Relaxed structures from a DFT study of interstitial Mn in In3AlAs4 (P-43m)

They can include metastable forms and reference structures, such as a clean host or a free molecule. Learned potentials proposed many of the starting structures, and made any amorphous part.

A periodic cell (Al6As24In18Mn, charge +2, atomic moments summing to 4.5 μB), relaxed in r2SCAN+rVV10 with forces of up to 0.13 eV/Å left:
49
Lattice="-5.9727 -5.9727 5.9727 -5.9727 5.9727 5.9727 -5.9727 0 -11.9455" pbc="T T T"
Mn -8.963 -2.945 -8.95
In -8.948 0.146 -8.941
As -10.478 -1.456 -7.411
As -7.366 1.465 -7.37
As -10.524 4.528 -7.355
Al -11.923 -5.941 -5.965
Al -5.96 0.01 -5.954
Al -11.954 0.039 -5.941
In -8.917 3.014 -5.942
In -8.952 -2.993 -5.814
As -13.341 -1.454 -4.557
As -10.457 1.415 -4.552
As -10.523 -4.567 -4.476
As -7.374 -1.406 -4.507
As -4.552 1.455 -4.527
As -13.385 4.518 -4.497
In -11.919 -2.958 -2.954
In -5.958 -2.977 -2.964
In -14.918 -0.119 -2.974
In -3.002 0.014 -2.999
In -11.78 2.995 -2.972
In -8.922 0.014 -2.949
As -13.395 1.48 -1.457
As -10.51 -1.388 -1.42
As -4.544 -1.4 -1.428
As -7.373 1.453 -1.413
As -10.469 4.569 -1.384
In -8.985 -2.971 0.011
Al -11.915 0.023 0.029
Al -5.967 0.01 0.017
In -8.91 3 0.024
As -13.354 -1.391 1.444
As -7.425 -1.406 1.424
As -10.506 1.476 1.432
As -4.556 1.463 1.432
As -7.381 4.582 1.456
In -11.932 -2.954 3.006
In -6.114 -2.981 3.012
In -14.885 0.007 3.03
In -8.986 0.007 2.973
In -5.969 3.015 2.992
As -7.373 1.407 4.507
As -7.439 -4.563 4.585
As -10.512 -1.39 4.566
As -13.365 1.475 4.574
In -8.937 2.985 5.848
In -8.977 -2.965 5.974
Al -11.959 0.021 5.975
As -10.472 1.478 7.457

A periodic cell (Al6As24In18Mn, charge +2, net moment 5 μB), relaxed in HSE06:
49
Lattice="-5.9727 -5.9727 5.9727 -5.9727 5.9727 5.9727 -5.9727 0 -11.9455" pbc="T T T"
As -7.38 1.424 -7.407
Al -11.942 0.036 -5.962
In -8.952 -2.839 -5.947
Al -5.964 0.037 -5.927
In -8.952 2.892 -5.947
As -13.355 -1.43 -4.557
As -10.522 -4.5 -4.495
As -7.374 -1.389 -4.49
As -10.523 1.424 -4.486
As -4.527 1.467 -4.522
In -5.953 -2.96 -2.955
In -2.996 0.024 -2.956
In -11.895 3.083 -3.021
In -11.979 -2.89 -2.899
In -8.93 0.029 -2.943
In -5.903 2.96 -2.894
As -16.495 -1.417 -1.417
As -10.47 -1.404 -1.394
As -4.544 -1.397 -1.408
As -13.352 1.473 -1.422
As -7.404 1.459 -1.389
As -10.524 4.545 -1.36
Mn -14.922 0.027 0.026
Al -11.857 0.037 0.035
Al -5.966 0.022 0.028
Al -0.073 0.037 0.023
In -8.935 3.005 0.05
In -8.932 -2.957 0.05
As -1.46 -1.406 1.449
As -4.525 1.459 1.442
As -13.354 -1.419 1.472
As -7.387 -1.399 1.462
As -10.489 1.468 1.48
As -7.404 4.592 1.462
In -6.025 2.959 2.946
In -5.975 -2.96 3.007
In -8.932 0.024 3.01
In -3 0.029 2.997
In -14.924 0.023 3.138
As -7.411 -4.505 4.546
As -4.557 -1.386 4.545
As -10.5 -1.379 4.566
As -13.35 1.48 4.587
As -7.401 1.468 4.577
In -8.968 -2.968 5.973
Al -11.939 0.024 6.001
In -8.972 3.016 5.973
As -10.525 1.479 7.413
In -8.951 0.024 8.862

A periodic cell (Al6As24In18Mn, charge +1, net moment 4 μB), relaxed in HSE06 with forces of up to 0.16 eV/Å left:
49
Lattice="-5.9727 -5.9727 5.9727 -5.9727 5.9727 5.9727 -5.9727 0 -11.9455" pbc="T T T"
As -7.39 1.385 -7.438
In -8.989 -2.843 -5.986
Al -11.936 0.022 -5.96
Al -5.948 0.02 -5.962
In -8.923 2.879 -5.977
As -10.636 -4.416 -4.609
As -13.338 -1.43 -4.526
As -7.358 -1.421 -4.536
As -10.514 1.431 -4.503
As -4.546 1.463 -4.534
In -8.897 0.022 -3.004
In -3.011 -0.001 -3.011
In -11.906 3.038 -2.976
In -11.949 -2.927 -2.884
In -5.898 2.969 -2.864
As -16.446 -1.39 -1.378
As -10.419 -1.407 -1.444
As -4.538 -1.417 -1.427
As -13.369 1.441 -1.385
As -7.399 1.435 -1.398
As -10.484 4.553 -1.398
In -8.933 -2.98 0.029
Al -11.83 -0.015 -0.003
Al -5.956 0.01 0.016
In -8.926 3.002 0.032
Mn -14.878 0.039 0.351
As -13.215 -1.547 1.366
As -7.379 -1.42 1.441
As -4.528 1.472 1.424
As -10.486 1.453 1.452
As -7.373 4.562 1.456
In -2.987 0.01 2.93
In -5.971 -2.979 2.997
In -14.896 0.007 3.037
In -8.917 0.023 2.981
In -11.934 2.982 3.009
In -5.964 2.99 3.001
As -7.448 -4.523 4.498
As -4.557 -1.368 4.499
As -10.463 -1.376 4.568
As -13.355 1.439 4.572
As -7.387 1.455 4.562
Al -6.055 -5.915 5.953
In -8.932 -2.962 5.98
Al -11.925 0.014 5.996
In -8.962 2.999 5.965
As -10.505 1.459 7.417
As -7.397 4.537 7.396
In -8.934 0.021 8.915

A periodic cell (Al6As24In18Mn, charge -1, net moment 4 μB), relaxed in HSE06 with forces of up to 0.13 eV/Å left:
49
Lattice="-5.9727 -5.9727 5.9727 -5.9727 5.9727 5.9727 -5.9727 0 -11.9455" pbc="T T T"
As -7.386 1.45 -7.455
In -8.99 -2.698 -6.037
Al -11.956 0.052 -5.955
Al -5.959 0.091 -5.963
In -8.935 2.946 -5.969
As -10.585 -4.487 -4.646
As -13.336 -1.43 -4.539
As -7.357 -1.304 -4.533
As -10.501 1.434 -4.511
As -4.477 1.453 -4.541
In -11.893 -2.954 -2.97
In -14.893 0.008 -2.995
In -11.92 3.044 -3.028
In -3.12 -0.1 -2.902
In -8.913 0.048 -2.943
In -5.867 2.927 -2.901
As -4.801 -1.604 -1.611
As -13.365 1.48 -1.467
As -16.448 -1.409 -1.406
As -10.469 -1.416 -1.424
As -7.356 1.44 -1.376
As -10.54 4.518 -1.365
Al -5.865 -0.05 -0.043
In -8.87 3.027 0.039
In -8.905 -2.931 0.052
Al -11.821 0.038 0.101
Mn -14.322 0.644 0.726
As -1.452 -1.425 1.386
As -4.53 1.468 1.411
As -13.281 -1.58 1.453
As -7.335 -1.395 1.462
As -10.302 1.412 1.46
As -7.384 4.572 1.525
In -12.647 2.233 2.295
In -2.972 0.037 2.929
In -5.985 -3.036 2.965
In -5.947 2.985 3.017
In -8.847 0.002 3.062
In -14.843 -0.006 3.238
As -4.628 -1.331 4.441
As -7.47 -4.559 4.489
As -10.48 -1.39 4.58
As -7.4 1.511 4.617
As -13.274 1.446 4.753
Al -6.028 -5.938 5.921
In -9.082 3.115 5.88
In -8.927 -2.971 5.97
Al -11.89 -0.004 6.101
As -10.434 1.457 7.426

A periodic cell (Al6As24In18Mn, charge -3, net moment 2 μB), relaxed in HSE06:
49
Lattice="-5.9727 -5.9727 5.9727 -5.9727 5.9727 5.9727 -5.9727 0 -11.9455" pbc="T T T"
As -7.376 1.489 -7.497
Al -5.913 0.176 -5.994
In -8.957 2.934 -5.987
In -8.886 -2.724 -5.872
Al -11.932 0.038 -5.946
As -10.688 -4.678 -4.624
As -13.334 -1.453 -4.566
As -7.26 -1.152 -4.501
As -10.538 1.47 -4.49
In -11.832 -2.969 -3.046
In -14.862 -0.032 -2.981
In -11.996 3.069 -2.973
In -3.159 -0.081 -2.931
In -8.925 0.08 -2.947
As -4.815 -1.616 -1.636
As -13.272 1.338 -1.472
As -10.415 -1.462 -1.437
As -16.471 -1.43 -1.423
As -7.357 1.464 -1.375
As -10.521 4.54 -1.366
Al -0.121 -0.056 -0.054
Al -5.87 -0.038 -0.068
Al -11.815 0.006 0.033
In -8.835 -2.921 0.077
In -8.893 3.02 0.053
Mn -14.341 0.767 0.736
As -13.344 -1.479 1.338
As -10.461 -4.43 1.445
As -4.523 1.437 1.398
As -7.288 -1.358 1.487
As -10.342 1.405 1.463
As -7.399 4.559 1.53
In -12.682 2.3 2.29
In -2.968 0.01 2.95
In -5.964 -3.023 3.012
In -11.95 -2.932 3.034
In -5.941 2.966 2.996
In -8.856 0.015 3.061
In -14.862 0.064 3.227
As -7.471 -4.6 4.468
As -4.55 -1.385 4.531
As -10.471 -1.397 4.591
As -7.387 1.498 4.613
As -13.222 1.454 4.779
In -8.914 -3.008 5.946
In -9.134 3.052 5.864
Al -11.878 -0.018 6.126
As -7.501 4.489 7.329
As -10.441 1.428 7.473

A periodic cell (Al6As24In18Mn, charge -2, net moment 3 μB), relaxed in HSE06 with forces of up to 0.11 eV/Å left:
49
Lattice="-5.9727 -5.9727 5.9727 -5.9727 5.9727 5.9727 -5.9727 0 -11.9455" pbc="T T T"
As -7.38 1.472 -7.482
Al -11.943 0.028 -5.955
Al -5.925 0.156 -5.987
In -8.952 2.933 -5.983
In -8.86 -2.744 -5.879
As -10.647 -4.645 -4.629
As -13.343 -1.457 -4.57
As -7.258 -1.177 -4.482
As -10.523 1.445 -4.507
In -11.852 -2.98 -3.034
In -14.887 -0.035 -3.001
In -11.949 3.047 -2.995
In -3.155 -0.075 -2.909
In -8.91 0.088 -2.936
As -4.816 -1.609 -1.621
As -13.309 1.373 -1.505
As -16.475 -1.431 -1.416
As -10.436 -1.439 -1.443
As -7.341 1.483 -1.377
As -10.526 4.547 -1.374
Al -11.826 0.039 0.04
Al -5.856 -0.034 -0.046
Al -0.115 -0.049 -0.036
In -8.892 3.034 0.04
In -8.847 -2.907 0.057
Mn -14.308 0.741 0.707
As -10.442 -4.453 1.425
As -13.356 -1.493 1.393
As -10.316 1.398 1.447
As -4.527 1.455 1.435
As -7.289 -1.38 1.493
As -7.412 4.58 1.532
In -12.671 2.267 2.261
In -11.899 -2.963 3.011
In -5.943 -3.031 3.016
In -2.98 0.003 2.97
In -5.97 2.981 3.01
In -8.851 0.005 3.06
In -14.882 0.08 3.206
As -7.468 -4.58 4.483
As -4.548 -1.4 4.546
As -10.491 -1.39 4.579
As -7.401 1.496 4.625
As -13.246 1.463 4.75
In -9.125 3.076 5.879
In -8.937 -2.997 5.954
Al -11.907 -0.013 6.105
As -10.452 1.427 7.442
As -7.489 4.487 7.368

A periodic cell (Al6As24In18Mn, net moment 3 μB), relaxed in HSE06 with forces of up to 0.11 eV/Å left:
49
Lattice="-5.9727 -5.9727 5.9727 -5.9727 5.9727 5.9727 -5.9727 0 -11.9455" pbc="T T T"
As -10.492 -1.407 -7.395
As -7.394 1.425 -7.442
Al -11.935 0.008 -5.965
Al -5.938 0.059 -5.986
In -8.953 2.94 -5.999
In -8.933 -2.867 -5.901
As -10.744 -4.589 -4.569
As -7.324 -1.339 -4.524
As -10.52 1.452 -4.526
As -4.546 1.489 -4.542
In -5.98 -2.989 -2.989
In -11.939 -2.94 -2.956
In -3.035 -0.004 -3.025
In -8.916 0.053 -3.004
In -11.911 3.062 -2.985
As -10.392 -1.46 -1.471
As -13.284 1.362 -1.5
As -16.461 -1.392 -1.407
As -4.544 -1.438 -1.436
As -7.389 1.449 -1.408
As -10.476 4.552 -1.391
Al -11.846 -0.07 -0.07
Al -5.953 0.006 0.008
Al -0.124 -0.032 -0.032
In -8.95 2.97 0.036
In -8.895 -2.97 0.053
Mn -14.595 0.533 0.529
As -13.294 -1.498 1.359
As -10.526 1.411 1.431
As -4.532 1.447 1.436
As -7.359 -1.407 1.471
As -7.404 4.534 1.456
In -5.953 -2.984 3.028
In -8.938 0.022 2.987
In -2.979 -0.006 2.96
In -5.949 3.003 3.007
In -11.907 -2.958 3.056
In -14.91 0.068 3.103
As -7.452 -4.556 4.482
As -7.385 1.442 4.547
As -10.478 -1.393 4.571
As -13.309 1.456 4.626
In -8.943 -3.008 5.959
Al -11.93 -0.01 6.022
In -8.997 2.944 5.959
As -7.39 -1.451 7.377
As -10.524 1.429 7.435
As -7.459 4.486 7.384
In -8.93 -0.01 8.91

A periodic cell (Al6As24In18Mn, charge +2, net moment 5 μB), relaxed in DD-RSH-CAM:
49
Lattice="-5.9727 -5.9727 5.9727 -5.9727 5.9727 5.9727 -5.9727 0 -11.9455" pbc="T T T"
As -7.376 1.418 -7.404
Al -11.943 0.037 -5.963
In -8.952 -2.834 -5.947
Al -5.963 0.037 -5.926
In -8.952 2.887 -5.947
As -13.352 -1.428 -4.563
As -10.536 -4.491 -4.486
As -7.37 -1.385 -4.491
As -10.526 1.418 -4.488
As -4.528 1.463 -4.525
In -5.951 -2.96 -2.954
In -2.997 0.023 -2.955
In -11.889 3.088 -3.026
In -11.985 -2.885 -2.894
In -8.929 0.03 -2.942
In -5.896 2.955 -2.888
As -10.472 -1.4 -1.389
As -4.547 -1.393 -1.405
As -13.338 1.482 -1.432
As -7.401 1.455 -1.384
As -10.526 4.547 -1.355
Mn -14.922 0.026 0.026
Al -11.857 0.038 0.035
Al -5.966 0.022 0.028
Al -0.073 0.038 0.022
In -8.931 -2.956 0.051
In -8.935 3.005 0.051
As -1.459 -1.403 1.444
As -4.528 1.455 1.437
As -13.34 -1.428 1.481
As -7.384 -1.396 1.46
As -10.491 1.465 1.478
As -7.403 4.596 1.458
In -6.031 2.955 2.94
In -5.976 -2.959 3.007
In -8.932 0.023 3.01
In -3.001 0.029 2.995
In -14.923 0.023 3.143
As -7.409 -4.508 4.548
As -4.561 -1.382 4.546
As -4.563 4.546 4.547
As -10.501 -1.375 4.57
As -13.345 1.479 4.591
As -7.4 1.464 4.579
In -8.968 -2.969 5.972
Al -11.939 0.024 6.001
In -8.973 3.017 5.972
As -10.529 1.479 7.408
In -8.952 0.024 8.857

A periodic cell (Al6As24In18Mn, charge +1, net moment 4 μB), relaxed in DD-RSH-CAM with forces of up to 0.19 eV/Å left:
49
Lattice="-5.9727 -5.9727 5.9727 -5.9727 5.9727 5.9727 -5.9727 0 -11.9455" pbc="T T T"
As -7.388 1.373 -7.44
In -8.987 -2.832 -5.991
Al -11.937 0.023 -5.963
Al -5.949 0.019 -5.957
In -8.93 2.861 -5.986
As -10.655 -4.408 -4.606
As -13.338 -1.423 -4.531
As -7.352 -1.422 -4.535
As -10.519 1.421 -4.503
As -4.543 1.455 -4.54
In -8.891 0.024 -3.003
In -3.014 -0.01 -3.014
In -11.888 3.05 -2.981
In -11.964 -2.919 -2.879
In -5.877 2.96 -2.861
As -16.465 -1.395 -1.389
As -10.419 -1.404 -1.447
As -4.545 -1.415 -1.424
As -13.347 1.448 -1.391
As -7.394 1.437 -1.397
As -10.483 4.552 -1.374
In -8.935 -2.973 0.037
Al -11.818 -0.018 0
Al -5.957 0.011 0.013
In -8.922 3 0.041
Mn -14.882 0.037 0.313
As -13.207 -1.561 1.37
As -7.373 -1.413 1.438
As -4.529 1.47 1.415
As -10.492 1.451 1.454
As -7.367 4.566 1.454
In -2.991 0.009 2.926
In -5.977 -2.978 2.999
In -8.915 0.022 2.978
In -11.939 2.978 3.017
In -5.974 2.977 2.991
In -14.891 0.015 3.064
As -7.452 -4.529 4.495
As -4.564 -1.365 4.498
As -10.46 -1.368 4.572
As -13.347 1.443 4.602
As -7.387 1.451 4.566
Al -6.069 -5.914 5.951
In -8.93 -2.963 5.977
Al -11.918 0.014 6.002
In -8.964 3.001 5.962
As -10.51 1.466 7.418
As -7.397 4.534 7.394
In -8.936 0.03 8.905

A periodic cell (Al6As24In18Mn, charge -1, net moment 4 μB), relaxed in DD-RSH-CAM with forces of up to 0.10 eV/Å left:
49
Lattice="-5.9727 -5.9727 5.9727 -5.9727 5.9727 5.9727 -5.9727 0 -11.9455" pbc="T T T"
As -7.387 1.426 -7.472
In -9.005 -2.679 -6.046
Al -11.942 0.067 -5.963
Al -5.97 0.082 -5.96
In -8.892 2.937 -5.962
As -10.699 -4.341 -4.755
As -13.333 -1.392 -4.539
As -7.355 -1.309 -4.533
As -4.485 1.434 -4.545
As -10.5 1.456 -4.512
In -11.928 -2.926 -2.952
In -14.851 0.048 -2.971
In -8.889 0.072 -2.971
In -11.929 3.061 -3.029
In -3.146 -0.134 -2.916
In -5.836 2.915 -2.871
As -4.843 -1.633 -1.628
As -10.402 -1.439 -1.465
As -16.413 -1.377 -1.379
As -7.356 1.442 -1.364
As -13.31 1.478 -1.393
As -10.565 4.475 -1.302
Al -5.866 -0.054 -0.053
In -8.891 -2.96 0.062
Al -11.73 -0.027 0.053
In -8.875 3.001 0.079
Mn -14.514 0.471 0.719
As -13.164 -1.594 1.401
As -1.437 -1.411 1.358
As -4.535 1.487 1.389
As -7.343 -1.378 1.451
As -10.356 1.409 1.482
As -7.368 4.563 1.542
In -12.738 2.188 2.291
In -2.973 0.048 2.885
In -5.997 -3.014 2.967
In -5.918 2.994 3.04
In -8.852 0.014 3.064
In -14.854 -0.032 3.321
As -7.503 -4.564 4.448
As -4.624 -1.294 4.414
As -10.466 -1.376 4.6
As -7.394 1.522 4.623
As -13.233 1.432 4.795
Al -6.049 -5.896 5.887
In -9.093 3.124 5.87
In -8.902 -2.959 5.97
Al -11.861 -0.01 6.14
As -10.417 1.475 7.456

A periodic cell (Al6As24In18Mn, charge -3, net moment 2 μB), relaxed in DD-RSH-CAM with forces of up to 0.14 eV/Å left:
49
Lattice="-5.9727 -5.9727 5.9727 -5.9727 5.9727 5.9727 -5.9727 0 -11.9455" pbc="T T T"
As -7.391 1.463 -7.494
Al -5.934 0.166 -5.991
In -8.938 2.931 -5.985
In -8.903 -2.669 -5.908
Al -11.939 0.047 -5.944
As -10.752 -4.653 -4.606
As -7.242 -1.154 -4.48
As -10.523 1.459 -4.512
In -11.952 3.115 -3.053
In -11.878 -2.951 -3.014
In -14.818 -0.019 -2.962
In -8.912 0.091 -2.956
In -3.192 -0.111 -2.946
As -4.879 -1.641 -1.659
As -10.378 -1.475 -1.456
As -13.161 1.356 -1.512
As -16.456 -1.393 -1.394
As -7.363 1.476 -1.363
As -10.555 4.518 -1.326
Al -5.887 -0.055 -0.072
Al -0.161 -0.026 -0.055
Al -11.752 -0.04 0.013
In -8.801 -2.933 0.06
In -8.894 3.029 0.08
Mn -14.388 0.71 0.668
As -1.577 -1.468 1.342
As -10.447 -4.448 1.409
As -13.291 -1.532 1.389
As -4.557 1.458 1.382
As -7.292 -1.37 1.493
As -10.35 1.393 1.46
As -7.385 4.572 1.544
In -12.685 2.301 2.305
In -2.999 0.041 2.932
In -5.955 -3.031 3.026
In -5.938 2.972 3.025
In -11.876 -2.982 3.06
In -8.848 0.027 3.066
In -14.88 0.053 3.279
As -7.509 -4.608 4.437
As -4.587 -1.332 4.514
As -10.464 -1.383 4.598
As -7.393 1.514 4.64
As -13.176 1.436 4.795
In -9.179 3.052 5.849
In -8.914 -3.018 5.947
Al -11.853 -0.016 6.154
As -7.366 -1.451 7.365
As -10.421 1.424 7.496

A periodic cell (Al6As24In18Mn, charge -3, net moment 4 μB), relaxed in DD-RSH-CAM with forces of up to 0.13 eV/Å left:
49
Lattice="-5.9727 -5.9727 5.9727 -5.9727 5.9727 5.9727 -5.9727 0 -11.9455" pbc="T T T"
In -8.773 0.146 -8.963
As -7.148 1.718 -7.64
Al -5.906 0.258 -6.065
In -8.857 2.851 -6.006
In -9.38 -2.393 -5.543
As -7.255 -1.053 -4.583
As -10.516 1.469 -4.497
As -10.947 -5.428 -3.983
In -11.353 -2.832 -3.533
In -14.781 -0.023 -2.988
In -11.919 3.146 -3.023
In -8.895 0.079 -2.916
In -3.084 -0.067 -2.834
As -4.872 -1.578 -1.654
As -13.185 1.378 -1.462
As -16.393 -1.459 -1.425
As -10.34 -1.545 -1.435
As -7.36 1.517 -1.336
As -10.514 4.463 -1.22
Al -11.729 -0.086 -0.087
Al -5.86 -0.008 -0.053
In -8.763 -2.983 0.067
In -8.954 2.923 0.197
Mn -14.825 0.813 0.43
As -13.318 -1.444 1.389
As -4.487 1.447 1.413
As -10.383 -4.476 1.457
As -7.296 -1.354 1.483
As -10.508 1.335 1.505
As -7.415 4.554 1.55
In -12.924 2.353 2.093
In -11.892 -2.994 3.001
In -5.909 -2.941 3.048
In -5.929 2.965 2.995
In -8.91 0.002 3.063
In -14.731 -0.187 3.325
As -4.572 -1.139 4.409
As -7.351 -4.569 4.561
As -10.499 -1.42 4.592
As -7.475 1.569 4.592
As -13.158 1.447 4.661
Al -6.014 0.122 5.94
In -9.264 3.051 5.881
In -8.922 -2.988 5.955
Al -6.03 5.794 5.96
Al -11.908 -0.041 6.117
As -7.351 -1.421 7.317
As -7.592 4.428 7.322
As -10.489 1.393 7.508

A periodic cell (Al6As24In18Mn, charge -2, net moment 3 μB), relaxed in DD-RSH-CAM:
49
Lattice="-5.9727 -5.9727 5.9727 -5.9727 5.9727 5.9727 -5.9727 0 -11.9455" pbc="T T T"
As -7.381 1.482 -7.487
Al -11.949 0.07 -5.96
Al -5.92 0.167 -6
In -8.91 2.964 -5.974
In -8.906 -2.677 -5.902
As -10.776 -4.639 -4.598
As -7.24 -1.15 -4.495
As -10.51 1.481 -4.522
In -11.894 -2.931 -3.023
In -14.853 -0.005 -2.97
In -8.899 0.111 -2.968
In -11.935 3.096 -3.027
In -3.178 -0.108 -2.929
As -4.863 -1.622 -1.634
As -10.349 -1.493 -1.485
As -13.18 1.345 -1.509
As -16.461 -1.387 -1.379
As -7.351 1.474 -1.364
As -10.535 4.52 -1.338
Al -11.726 -0.06 -0.024
Al -5.863 -0.035 -0.047
Al -0.175 -0.027 -0.034
In -8.793 -2.954 0.05
In -8.907 3.001 0.072
Mn -14.436 0.693 0.647
As -10.43 -4.465 1.407
As -13.26 -1.501 1.404
As -4.529 1.467 1.423
As -7.291 -1.374 1.483
As -10.368 1.368 1.452
As -7.409 4.551 1.55
In -12.708 2.295 2.277
In -2.978 0.022 2.95
In -11.861 -3.008 3.043
In -5.964 -3.019 3.026
In -5.939 2.987 3.04
In -8.859 0 3.058
In -14.894 0.086 3.272
As -7.502 -4.591 4.455
As -4.592 -1.338 4.515
As -10.477 -1.399 4.593
As -7.415 1.512 4.625
As -13.166 1.432 4.772
In -9.176 3.052 5.868
In -8.916 -2.994 5.958
Al -11.88 -0.049 6.145
As -7.529 4.472 7.343
As -7.374 -1.417 7.368
As -10.456 1.42 7.485

A periodic cell (Al6As24In18Mn, net moment 5 μB), relaxed in DD-RSH-CAM with forces of up to 0.12 eV/Å left:
49
Lattice="-5.9727 -5.9727 5.9727 -5.9727 5.9727 5.9727 -5.9727 0 -11.9455" pbc="T T T"
In -8.938 -0.023 -8.915
As -7.35 1.45 -7.43
As -10.524 4.555 -7.373
As -10.44 -1.446 -7.309
Al -11.911 0.017 -5.975
Al -5.922 0.076 -5.966
In -8.94 2.9 -5.964
In -8.838 -2.975 -5.824
As -7.326 -1.31 -4.508
As -10.528 1.447 -4.498
As -4.493 1.471 -4.535
As -10.719 -4.645 -4.434
In -5.943 -2.931 -2.993
In -2.968 0.01 -2.975
In -8.93 0.054 -2.962
In -11.893 3.116 -3.002
In -11.944 -2.856 -2.939
In -5.929 2.95 -2.937
As -13.277 1.382 -1.577
As -10.438 -1.408 -1.391
As -4.518 -1.407 -1.412
As -7.378 1.443 -1.38
As -10.471 4.571 -1.374
In -8.892 -2.966 0.035
Al -11.883 0.036 -0.025
Al -5.929 0.017 0.027
Al -0.137 -0.045 0.024
Mn -14.948 0.194 0.034
In -8.945 2.974 0.039
As -13.344 -1.43 1.434
As -7.398 4.563 1.433
As -7.35 -1.4 1.458
As -10.515 1.444 1.456
As -4.497 1.419 1.458
In -5.973 2.982 2.944
In -5.926 -2.924 3.042
In -8.934 0.011 2.989
In -14.896 0.059 3.076
As -7.386 -4.522 4.522
As -7.37 1.436 4.544
As -10.5 -1.41 4.551
As -13.316 1.487 4.561
In -8.963 -3.01 5.953
Al -11.942 -0.001 5.977
In -8.986 2.939 5.952
As -7.387 -1.444 7.34
As -10.566 1.452 7.406
As -7.479 4.491 7.396
In -8.964 -0.027 8.826
